First-principles data

formula & system & method & remark & quadrupole coupling C_Q of ⁶⁷Zn [MHz] & field-gradient asymmetry η \\
\hline
a-GaZnO (Ga:Zn = 1:2) & Zn atom (bonded to 3 O and 1 H; to 4 O without the defect; 1.89 Å from the defect) at an O vacancy holding one H (charge -1; as H on metal; the missing O was bonded to 2 Ga and 1 Zn; nearest metals Zn at 1.8 Å, Ga at 1.9 Å, Ga at 2.1 Å, Zn at 2.7 Å and Ga at 3.4 Å) & r2SCAN & such values missed their lab check; a learned potential made the glass; metals trap two of the electrons, and in HSE06 such forms are almost never as stable as charge +1 & 39.5 & 0.12 \\